MnPtTeSe [Pma2], (2,2) superlattice
functional: PET-OMat-S (machine-learned potential)
heat of formation: -0.16 eV per atom

TaVC$_2$ [P-6m2]
functional: PBE
density of states within about 0.4 eV of the Fermi energy: 0.751 states/eV per atom
spin polarization near the Fermi level: 2.88 %
largest local magnetic moment (spin contribution): 0.543 μB

AlAs [P6$_3$mc]
functional: PBE
density: 4.538 g/cc
mean nearest-neighbor separation: 2.693 Å
a: 2.866 Å
c-axis lattice parameter: 10.48 Å
average distance from Al to its 4 nearest neighbors: 2.823 Å
measured: AlAs (F-43m): density 3.7 g/cm³

ordered In$_{0.5}$Al$_{0.25}$Ga$_{0.25}$Sb [R3m], (2,2) superlattice
functional: PBE+D3(BJ)
calculated bandgap: 0.00 eV

GeBiSbSe$_4$, 2D form, bilayer, one layer rotated by 180°, Se directly above Bi
functional: rSCAN
remark: doubtful
WF: 4.86 eV

CdF$_2$, 2D form, bilayer, 180° twist, F on top of F
functional: PBE+D3(BJ)
calculated smallest direct gap: 3.618 eV

ordered Sn$_{0.5}$Ge$_{0.5}$Se$_{0.5}$S$_{0.5}$ [Cm], (4,4) superlattice
functional: PBEsol
remark: doubtful: the gap is so narrow that the bands may be crossed or inverted
calculated bandgap: 0.11 eV

ordered GeS$_{0.25}$Se$_{0.25}$Te$_{0.5}$ [Pm]
functional: rev-vdW-DF2
heat of formation: -0.16 eV per atom

Co2Ni2Si3Ge [Pm]
functional: MACE-MPA-0 (machine-learned potential)
Θ$_D$ (elastic): 507.8 K

cristobalite-like GeSe$_2$ [I-42d]
functional: PBEsol
heat of formation: -0.22 eV per atom
measured: GeSe2 (phase not stated): formation enthalpy -93.2 kJ/mol (298.15 K)

hcp Li
functional: PBE
density of states within about 0.4 eV of the Fermi energy: 0.464 states/eV per atom

TiRu2Al [P4/mmm]
functional: SevenNet-0 (machine-learned potential)
atomic volume: 14.2 Å^3/atom

PtClBr, 2D form, bilayer, parallel stacking, Br over Cl
functional: PW91
remark: doubtful
WF: 5.31 eV

ordered Hf$_2$PtAl$_{0.5}$Ga$_{0.5}$ [Pmmm], (1,1) superlattice
functional: PBEsol
density of states within about 0.4 eV of the Fermi energy: 0.822 states/eV per atom

Mg3Zn3SSe5 [Cm], 1 + 1 superlattice
functional: r2SCAN
density: 4.036 g/cc
mean nearest-neighbor separation: 2.457 Å
a: 21.12 Å
cell parameter along the b axis: 4.066 Å
c-axis lattice parameter: 6.670 Å
β (conventional cell): 90.02 °

WSiGe [Cmme], (2,2) superlattice
functional: LDA
average distance from Ge to its 10 nearest neighbors: 2.660 Å

ZnInPS [R3m]
functional: LDA
calculated bandgap: 0.58 eV

In2SeS, sheet, two layers, parallel, S over a hollow
functional: PBEsol+D3(BJ)
remark: doubtful
E$_{vac}$ − E$_{CBM}$: 4.37 eV

HfSe2, sheet
functional: PBE+D3(BJ)
valence band maximum below the vacuum level: 6.34 eV

Mn$_2$NiCuSb$_2$ [P-4m2]
functional: PBE
density of states within about 0.4 eV of the Fermi energy: 0.370 states/eV per atom
spin polarization near the Fermi level: -0.76 %
largest local magnetic moment (spin contribution): 3.751 μB

Sc$_2$NbVSi$_4$ [Pm], (1,1) superlattice
functional: optB88-vdW
atomic volume: 16.3 Å^3/atom

vacancy-ordered double perovskite Cs$_2$SnCl$_6$
functional: PBEsol
heat of formation: -1.61 eV per atom

ordered Hf$_{1.5}$Zr$_{1.5}$CN [R-3], (2,2) superlattice
functional: LDA
density of states within about 0.4 eV of the Fermi energy: 0.576 states/eV per atom

Mn$_2$RhCo [Fm-3m]
functional: LDA
magnetization M: 1.98 μB/atom